Relaxed structures from a DFT study of interstitial Ni at the P core of the 90° Shockley partial in GaP (F-43m)

They can include metastable forms and reference structures, such as a clean host or a free molecule. Learned potentials proposed many of the starting structures, and made any amorphous part.

The defect in the dipole's cell (Ga288NiP288), relaxed in r2SCAN:
577
Lattice="18.8726 -18.9398 0.0166 21.1277 18.9398 -0.0294 0 0 15.4207" pbc="T T T"
Ga 21.851 -15.377 0.011
P 15.079 -13.01 0.009
P 21.753 -13.013 0.007
Ga 17.311 -12.218 0.011
P 10.561 -9.863 0.02
P 17.28 -9.853 0.008
Ga 19.511 -9.069 0.006
P 19.547 -6.704 0.006
P 26.166 -6.709 0.002
Ga 8.266 -5.875 0.015
Ga 21.775 -5.914 0.004
Ga 28.383 -5.944 0.021
P 28.453 -3.57 0.019
P 34.83 -3.643 0
P 8.176 -3.516 0.012
P 21.899 -3.549 0.001
Ga 3.657 -2.753 0.013
Ga 17.497 -2.755 0
Ga 24.13 -2.755 -0.005
P 17.834 -0.406 0.001
Ga 1.054 0.4 0.016
Ga 7.593 0.391 0.048
P 34.089 2.721 0
P 20.331 2.76 -0.003
P 13.813 2.887 -0.008
Ga 16.003 3.609 0
Ga 22.567 3.564 -0.005
Ga 36.315 3.565 -0.014
P 22.681 5.924 -0.002
P 29.442 5.859 0.034
P 16.073 5.952 0.006
Ga 18.278 6.723 -0.001
Ga 24.919 6.707 0.003
Ga 31.696 6.682 -0.002
P 11.669 9.052 -0.01
P 18.296 9.075 0.003
P 24.955 9.073 -0.001
Ga 13.875 9.819 0.026
Ga 20.505 9.869 -0.005
Ga 27.191 9.867 0.009
P 20.464 12.23 -0.009
P 27.165 12.235 -0.007
Ga 16.047 12.948 -0.003
Ga 22.679 13.022 -0.012
P 22.567 15.382 -0.022
Ga 18.122 16.154 -0.02
P 3.3 -0.4 0.067
Ni 30.734 1.552 0.109
Ga 29.342 3.494 0.083
P 13.848 12.169 0.069
Ga 30.666 -2.802 0.219
Ga 13.388 0.588 0.233
P 31.271 -0.498 0.852
Ga 11.165 0.584 1.292
P 33.354 -0.577 1.684
P 11.773 -3.428 1.788
P 10.554 2.83 1.824
P 16.33 -16.168 1.935
Ga 18.547 -15.369 1.939
P 18.432 -13.011 1.936
P 25.044 -12.98 1.913
Ga 13.923 -12.25 1.94
Ga 20.651 -12.224 1.934
P 13.913 -9.864 1.933
P 20.616 -9.863 1.931
P 27.221 -9.858 1.915
Ga 16.158 -9.066 1.937
Ga 22.83 -9.07 1.931
Ga 29.441 -9.134 1.928
P 29.433 -6.796 1.936
P 16.197 -6.694 1.94
P 22.858 -6.712 1.93
P 9.452 -6.631 1.937
Ga 18.444 -5.913 1.935
Ga 25.074 -5.94 1.928
Ga 11.712 -5.813 1.873
P 25.165 -3.578 1.924
P 4.825 -3.528 1.948
P 18.571 -3.548 1.938
Ga 33.749 -2.905 1.941
Ga 27.376 -2.822 1.942
Ga 14.124 -2.696 1.903
Ga 20.818 -2.749 1.925
P 27.712 -0.467 1.896
P 21.144 -0.395 1.906
Ga 23.409 0.402 1.857
Ga 37.757 0.413 1.895
P 4.075 2.764 1.921
P 17.04 2.761 1.927
P 23.683 2.757 1.914
Ga 32.869 3.433 1.948
Ga 25.953 3.527 1.927
Ga 6.245 3.611 1.889
Ga 19.252 3.557 1.928
Ga 12.716 3.67 1.898
P 32.802 5.837 1.923
P 19.36 5.918 1.927
P 26.051 5.899 1.925
P 12.764 5.998 1.924
Ga 8.371 6.742 1.873
Ga 14.978 6.719 1.933
Ga 21.578 6.718 1.926
P 14.984 9.063 1.948
P 21.613 9.081 1.925
P 28.336 9.065 1.935
Ga 17.187 9.845 1.932
Ga 23.838 9.876 1.925
P 17.149 12.199 1.932
P 23.811 12.241 1.918
Ga 19.345 13.004 1.919
Ga 26.041 13.047 1.923
P 19.233 15.363 1.906
Ga 21.426 16.17 1.903
P 21.108 18.531 1.905
Ga 9.442 -9.027 1.951
Ga 31.622 -6.026 2.032
Ga 7.059 -2.683 1.979
P 14.637 -0.382 1.976
Ga 4.45 0.407 1.979
Ga 16.833 0.397 1.951
Ga 28.308 6.675 1.965
P 6.736 -0.328 2.099
P 30.543 2.597 2.123
P 31.575 -3.679 2.164
Ga 29.856 0.316 2.518
P 11.318 -0.349 3.52
Ga 34.321 0.388 3.729
Ga 26.117 -9.115 3.848
P 12.814 -6.631 3.833
Ga 24.113 -2.771 3.847
Ga 10.758 -2.641 3.768
P 24.38 -0.412 3.826
P 36.61 -0.412 3.77
Ga 1.074 0.404 3.84
Ga 26.585 0.374 3.759
P 13.743 2.765 3.813
P 7.284 2.888 3.837
Ga 15.949 3.545 3.849
Ga 22.58 3.559 3.846
Ga 36.317 3.556 3.831
Ga 9.481 3.656 3.768
P 22.694 5.925 3.848
P 9.469 5.996 3.794
Ga 11.673 6.746 3.849
P 24.976 9.092 3.848
P 20.457 12.217 3.846
P 27.221 12.291 3.845
Ga 22.67 13.013 3.843
P 22.552 15.372 3.832
Ga 18.127 16.172 3.827
P 19.653 -16.175 3.865
Ga 21.859 -15.378 3.868
P 15.076 -13.021 3.863
P 21.748 -13.021 3.862
Ga 17.309 -12.226 3.862
Ga 23.952 -12.231 3.855
P 10.56 -9.866 3.873
P 17.281 -9.862 3.86
P 23.909 -9.878 3.856
Ga 19.511 -9.076 3.859
Ga 12.795 -9.024 3.853
P 26.115 -6.775 3.856
P 19.548 -6.713 3.858
Ga 28.334 -6.091 3.864
Ga 15.082 -5.872 3.865
Ga 21.772 -5.918 3.855
Ga 8.339 -5.77 3.871
P 28.319 -3.771 3.859
P 21.889 -3.557 3.851
P 34.842 -3.619 3.877
P 15.179 -3.502 3.874
P 8.359 -3.358 3.873
Ga 3.635 -2.763 3.864
Ga 17.47 -2.738 3.864
P 3.3 -0.405 3.862
P 17.827 -0.39 3.912
Ga 13.528 0.386 3.886
Ga 20.079 0.403 3.864
P 27.058 2.709 3.872
P 34.076 2.739 3.852
P 20.343 2.761 3.852
P 16.045 5.907 3.858
P 29.426 5.861 3.915
Ga 18.256 6.694 3.854
Ga 24.933 6.718 3.851
Ga 31.683 6.678 3.855
P 11.665 9.082 3.855
P 18.285 9.053 3.855
Ga 13.883 9.811 3.88
Ga 20.494 9.856 3.852
Ga 27.218 9.903 3.856
P 13.864 12.151 3.916
Ga 16.048 12.963 3.865
Ga 29.371 3.473 3.982
Ga 30.435 -2.931 4.117
Ga 7.73 0.581 4.098
P 29.839 -0.648 4.746
Ga 9.949 0.576 5.162
P 27.755 -0.619 5.549
P 33.415 -0.465 5.692
Ga 37.74 0.402 5.704
P 10.522 2.823 5.679
Ga 12.724 3.575 5.747
Ga 8.374 6.73 5.738
P 21.125 18.541 5.736
P 16.312 -16.177 5.79
Ga 18.536 -15.379 5.793
P 18.424 -13.019 5.792
P 25.042 -12.982 5.795
Ga 13.951 -12.212 5.789
Ga 20.644 -12.232 5.79
P 20.606 -9.871 5.789
P 27.221 -9.864 5.776
P 13.927 -9.84 5.778
Ga 16.17 -9.059 5.786
Ga 22.82 -9.082 5.782
Ga 29.435 -9.123 5.802
Ga 9.441 -9.028 5.8
P 29.43 -6.785 5.811
P 16.207 -6.694 5.781
P 22.841 -6.727 5.785
P 9.45 -6.634 5.797
Ga 25.056 -5.971 5.785
Ga 18.451 -5.914 5.784
Ga 11.708 -5.816 5.78
P 4.802 -3.554 5.783
P 18.579 -3.553 5.78
P 25.118 -3.619 5.786
P 11.76 -3.425 5.777
Ga 27.323 -2.929 5.772
Ga 20.823 -2.754 5.781
Ga 33.733 -2.831 5.788
Ga 7.021 -2.697 5.782
Ga 14.083 -2.676 5.823
P 21.145 -0.401 5.786
Ga 4.295 0.398 5.819
Ga 16.68 0.404 5.833
Ga 23.368 0.418 5.767
P 4.069 2.766 5.782
P 17.02 2.758 5.783
P 23.675 2.769 5.779
Ga 19.245 3.546 5.776
Ga 32.923 3.545 5.802
Ga 6.248 3.61 5.786
Ga 25.938 3.554 5.777
P 12.753 5.932 5.762
P 19.355 5.911 5.78
P 26.042 5.919 5.784
P 32.844 5.912 5.781
Ga 14.961 6.695 5.786
Ga 21.576 6.708 5.775
Ga 28.295 6.703 5.818
P 14.978 9.045 5.803
P 21.61 9.071 5.776
P 28.33 9.084 5.791
Ga 17.185 9.828 5.782
Ga 23.836 9.863 5.775
P 17.155 12.181 5.78
P 23.804 12.227 5.768
Ga 19.346 13.007 5.772
Ga 26.03 13.028 5.766
P 19.235 15.37 5.758
Ga 21.431 16.177 5.76
Ga 31.638 -6.053 5.865
P 6.483 -0.383 5.854
P 14.386 -0.324 5.942
P 30.684 2.705 5.918
P 31.61 -3.714 5.95
Ga 31.284 0.414 6.252
P 9.796 -0.373 7.37
Ga 10.403 -2.665 7.616
P 24.518 -0.408 7.636
Ga 26.81 0.388 7.586
Ga 34.532 0.369 7.573
Ga 9.496 3.624 7.624
P 19.65 -16.176 7.72
Ga 21.854 -15.378 7.722
P 15.074 -13.013 7.72
P 21.753 -13.015 7.718
Ga 17.308 -12.221 7.721
Ga 23.949 -12.191 7.711
P 10.559 -9.856 7.731
P 17.277 -9.855 7.718
P 23.922 -9.841 7.711
Ga 19.509 -9.071 7.717
Ga 26.139 -9.076 7.703
Ga 12.803 -9.048 7.71
P 12.842 -6.671 7.688
P 19.543 -6.707 7.717
P 26.159 -6.721 7.713
Ga 28.376 -5.969 7.732
Ga 8.266 -5.874 7.725
Ga 15.102 -5.898 7.711
Ga 21.77 -5.917 7.714
P 21.889 -3.551 7.713
P 28.438 -3.601 7.728
P 34.835 -3.648 7.701
P 8.177 -3.514 7.722
P 15.227 -3.539 7.707
Ga 3.659 -2.755 7.723
Ga 17.496 -2.754 7.712
Ga 24.116 -2.758 7.707
P 17.831 -0.405 7.712
P 36.74 -0.422 7.659
Ga 1.06 0.399 7.725
Ga 20.059 0.405 7.697
P 27.103 2.734 7.676
P 34.078 2.713 7.714
P 7.335 2.774 7.693
P 20.332 2.761 7.707
P 13.812 2.887 7.702
Ga 16.002 3.61 7.71
Ga 22.57 3.564 7.704
Ga 36.308 3.564 7.698
P 22.681 5.924 7.708
P 29.429 5.868 7.741
P 9.464 5.966 7.66
P 16.072 5.953 7.716
Ga 11.674 6.708 7.688
Ga 18.278 6.721 7.708
Ga 24.92 6.708 7.712
Ga 31.677 6.69 7.71
P 11.669 9.046 7.7
P 18.296 9.073 7.712
P 24.955 9.074 7.708
Ga 13.878 9.805 7.736
Ga 20.505 9.868 7.704
Ga 27.191 9.87 7.718
P 20.466 12.228 7.7
P 27.165 12.238 7.703
Ga 16.049 12.942 7.703
Ga 22.68 13.021 7.697
P 22.57 15.381 7.687
Ga 18.126 16.15 7.688
P 3.304 -0.401 7.777
Ga 7.593 0.39 7.758
Ga 29.412 3.479 7.794
P 13.854 12.15 7.777
Ga 30.659 -2.898 7.926
Ga 13.389 0.588 7.943
P 31.27 -0.605 8.46
Ga 11.165 0.583 9.003
P 33.333 -0.602 9.361
P 11.773 -3.426 9.498
P 10.554 2.829 9.535
P 16.334 -16.169 9.639
Ga 18.551 -15.369 9.646
P 18.433 -13.011 9.645
P 25.043 -12.983 9.624
Ga 13.917 -12.251 9.649
Ga 20.651 -12.224 9.644
P 13.911 -9.865 9.643
P 20.615 -9.863 9.641
P 27.219 -9.864 9.626
Ga 16.157 -9.067 9.648
Ga 22.829 -9.071 9.641
Ga 29.44 -9.146 9.639
P 29.431 -6.811 9.646
P 22.856 -6.713 9.64
P 9.451 -6.628 9.648
Ga 18.443 -5.913 9.646
Ga 25.072 -5.941 9.637
Ga 11.712 -5.811 9.584
P 25.163 -3.578 9.632
Ga 33.754 -2.926 9.641
Ga 27.375 -2.827 9.645
Ga 14.125 -2.695 9.614
Ga 20.815 -2.749 9.638
P 27.682 -0.462 9.563
P 21.137 -0.395 9.621
Ga 23.396 0.407 9.573
Ga 37.765 0.412 9.597
P 4.076 2.762 9.632
P 17.039 2.762 9.637
P 23.69 2.761 9.621
Ga 32.838 3.433 9.643
Ga 25.968 3.528 9.624
Ga 6.245 3.609 9.6
Ga 19.251 3.558 9.637
Ga 12.716 3.669 9.609
P 32.794 5.837 9.629
P 19.359 5.919 9.637
P 26.052 5.902 9.633
P 12.764 5.997 9.636
Ga 8.37 6.737 9.584
Ga 14.978 6.717 9.645
Ga 21.578 6.718 9.636
P 21.613 9.081 9.635
P 28.334 9.073 9.645
Ga 17.188 9.841 9.641
Ga 23.839 9.876 9.635
P 17.151 12.194 9.639
P 23.812 12.241 9.629
Ga 19.347 13.001 9.629
Ga 26.041 13.046 9.634
P 19.237 15.36 9.614
Ga 21.429 16.168 9.612
P 21.113 18.53 9.612
Ga 9.441 -9.022 9.661
P 16.196 -6.695 9.651
Ga 31.629 -6.068 9.745
P 4.826 -3.529 9.659
P 18.569 -3.548 9.65
Ga 7.059 -2.683 9.69
P 14.638 -0.381 9.688
Ga 4.452 0.406 9.69
Ga 16.834 0.398 9.664
Ga 28.307 6.685 9.669
P 14.984 9.06 9.662
P 6.737 -0.329 9.81
P 30.478 2.66 9.779
P 31.592 -3.731 9.867
Ga 29.834 0.37 10.038
P 11.317 -0.349 11.231
Ga 34.335 0.385 11.421
P 12.815 -6.63 11.543
Ga 10.757 -2.641 11.479
P 24.389 -0.409 11.532
P 36.618 -0.416 11.466
Ga 26.596 0.382 11.456
P 34.074 2.735 11.536
P 13.743 2.765 11.525
P 7.284 2.888 11.548
Ga 36.317 3.555 11.528
Ga 9.481 3.655 11.48
P 9.469 5.995 11.506
P 22.552 15.371 11.544
Ga 18.13 16.166 11.534
P 19.653 -16.175 11.574
Ga 21.859 -15.378 11.578
P 15.076 -13.021 11.57
P 21.748 -13.021 11.572
Ga 17.31 -12.226 11.571
Ga 23.952 -12.231 11.565
P 10.56 -9.863 11.582
P 17.282 -9.862 11.57
P 23.908 -9.879 11.566
Ga 19.512 -9.075 11.569
Ga 26.116 -9.117 11.558
Ga 12.796 -9.022 11.563
P 26.113 -6.777 11.565
P 19.549 -6.712 11.568
Ga 28.332 -6.099 11.571
Ga 15.082 -5.871 11.576
Ga 21.774 -5.917 11.566
Ga 8.339 -5.77 11.583
P 28.321 -3.78 11.559
P 21.893 -3.555 11.562
P 34.849 -3.632 11.579
P 15.179 -3.501 11.585
P 8.359 -3.358 11.585
Ga 3.635 -2.763 11.575
Ga 24.118 -2.767 11.557
Ga 17.47 -2.738 11.576
P 3.301 -0.405 11.572
P 17.828 -0.39 11.626
Ga 1.075 0.404 11.55
Ga 13.527 0.387 11.597
Ga 20.081 0.403 11.58
P 27.054 2.717 11.582
P 20.342 2.761 11.56
Ga 15.949 3.545 11.56
Ga 22.58 3.56 11.551
P 16.045 5.907 11.571
P 22.694 5.926 11.559
P 29.423 5.87 11.621
Ga 11.672 6.744 11.561
Ga 18.256 6.695 11.565
Ga 24.933 6.718 11.558
Ga 31.682 6.681 11.564
P 11.665 9.08 11.568
P 18.284 9.053 11.566
P 24.976 9.092 11.559
Ga 13.884 9.807 11.598
Ga 20.494 9.856 11.563
Ga 27.218 9.902 11.568
P 13.866 12.145 11.64
P 20.457 12.217 11.558
P 27.22 12.291 11.557
Ga 16.052 12.953 11.572
Ga 22.67 13.012 11.554
Ga 29.363 3.487 11.687
Ga 30.444 -2.952 11.785
Ga 7.73 0.581 11.809
P 29.851 -0.651 12.254
Ga 9.948 0.576 12.874
P 27.815 -0.602 13.215
P 33.478 -0.494 13.394
Ga 37.736 0.403 13.414
P 10.523 2.823 13.391
Ga 8.375 6.733 13.449
P 21.122 18.541 13.445
P 16.31 -16.175 13.493
Ga 18.535 -15.379 13.5
P 18.424 -13.018 13.502
P 25.043 -12.98 13.506
Ga 13.959 -12.205 13.498
Ga 20.645 -12.231 13.501
P 20.609 -9.869 13.499
P 27.223 -9.86 13.487
P 13.932 -9.835 13.487
Ga 16.174 -9.055 13.496
Ga 22.823 -9.078 13.493
Ga 29.436 -9.116 13.514
Ga 9.442 -9.031 13.511
P 29.43 -6.776 13.522
P 16.21 -6.691 13.491
P 22.848 -6.721 13.495
P 9.45 -6.636 13.508
Ga 25.064 -5.961 13.494
Ga 18.454 -5.912 13.495
Ga 11.708 -5.817 13.49
P 4.802 -3.554 13.495
P 18.583 -3.552 13.491
P 25.137 -3.607 13.493
P 11.76 -3.426 13.488
Ga 27.348 -2.911 13.473
Ga 33.742 -2.857 13.49
Ga 20.828 -2.753 13.492
Ga 7.02 -2.697 13.493
Ga 14.082 -2.676 13.534
P 21.158 -0.401 13.499
Ga 4.294 0.398 13.531
Ga 16.68 0.404 13.545
Ga 23.389 0.413 13.483
P 4.068 2.767 13.493
P 17.021 2.758 13.493
P 23.665 2.767 13.488
Ga 19.246 3.547 13.486
Ga 6.247 3.611 13.497
Ga 12.724 3.576 13.459
Ga 25.918 3.556 13.479
Ga 32.952 3.552 13.498
P 12.753 5.932 13.474
P 19.355 5.911 13.491
P 26.04 5.919 13.495
P 32.857 5.918 13.484
Ga 14.961 6.696 13.5
Ga 21.577 6.708 13.486
Ga 28.295 6.697 13.526
P 14.978 9.045 13.521
P 21.61 9.071 13.488
P 28.331 9.079 13.505
Ga 17.185 9.83 13.495
Ga 23.836 9.863 13.486
P 17.154 12.183 13.494
P 23.803 12.227 13.48
Ga 19.345 13.007 13.483
Ga 26.03 13.028 13.478
P 19.233 15.371 13.47
Ga 21.429 16.177 13.47
Ga 31.632 -6.028 13.579
P 6.481 -0.383 13.566
P 30.733 2.709 13.561
P 31.597 -3.678 13.661
P 14.386 -0.324 13.653
Ga 31.345 0.382 13.659
P 9.795 -0.374 15.082
Ga 10.402 -2.666 15.327
P 24.561 -0.408 15.347
Ga 26.879 0.387 15.311
Ga 34.53 0.38 15.303
Ga 9.496 3.627 15.334
P 19.646 -16.175 15.43
Ga 23.95 -12.188 15.421
P 23.926 -9.836 15.421
Ga 26.143 -9.067 15.413
Ga 12.805 -9.05 15.42
P 12.842 -6.672 15.398
Ga 15.102 -5.899 15.421
P 15.228 -3.539 15.416
P 36.739 -0.417 15.37
Ga 20.064 0.404 15.406
P 27.068 2.74 15.387
P 7.335 2.776 15.404
P 9.464 5.969 15.37
Ga 11.674 6.712 15.399
